DFT results

Compound, System, Method, Remark, Result
pristine NiAl(110), "surface Al atom (bonded to 6 Ni and 2 Al, and to Cl of the adsorbate; 0.1 Å above the adsorbate-free surface's top heavy atom; one of 4 alike) beside intact adsorbed NbCl5, coverage 1.08 per nm²", r²SCAN ΔSCF on r²SCAN+rVV10 geometries, "its lab check passed, but had no case like this", core-level Al 2p3/2 binding-energy shift (relative to the substrate's own line) 0.38 eV; initial-state part of the Al 2p3/2 shift (relative to the substrate's own line) 0.49 eV; final-state (screening) part of the Al 2p3/2 shift (relative to the substrate's own line) -0.11 eV
pristine AlN(10-10), "surface Al atom (bonded to 3 N, and to Cl of the adsorbate; 0.1 Å above the adsorbate-free surface's top heavy atom) beside reacted Cl2 (split into Cl (on Al) and Cl (on N)), coverage 1.08 per nm²", HSE06 ΔSCF on r²SCAN+rVV10 geometries, "its lab check passed, but had no case like this; other products may be lower", core-level Al 2p3/2 binding-energy shift (relative to the substrate's own line) 1.12 eV
bare amorphous Al2O3, "surface Al atom (bonded to 3 O, and to Cl of the adsorbate; 0.2 Å below the adsorbate-free surface's top heavy atom) beside intact adsorbed SiMe3Cl, coverage 0.90 per nm²", PBEsol ΔSCF on r²SCAN+rVV10 geometries, "its lab check passed, but had no case like this; one small patch, and a learned potential made the glass; at best metastable, as a reacted form is lower", core-level Al 2p3/2 binding-energy shift (relative to the substrate's own line) -0.35 eV
Ir(111) with one fcc-bound O atom per four top-layer Ir atoms (2×2 periodicity), "Al atom (bonded to 3 H and N) of intact adsorbed AlH3(NMe3), coverage 0.98 per nm²", r²SCAN ΔSCF on r²SCAN+rVV10 geometries, "not checked against measurements; at best metastable, as a reacted form is lower", "core-level Al 2p3/2 binding-energy shift (relative to Al bonded to 3 H and N in gaseous AlH3(NMe3), after adding the adsorbate-free surface's work function) -0.86 eV; initial-state part of the Al 2p3/2 shift (relative to Al bonded to 3 H and N in gaseous AlH3(NMe3), after adding the adsorbate-free surface's work function) 0.15 eV; final-state (screening) part of the Al 2p3/2 shift (relative to Al bonded to 3 H and N in gaseous AlH3(NMe3), after adding the adsorbate-free surface's work function) -1.01 eV"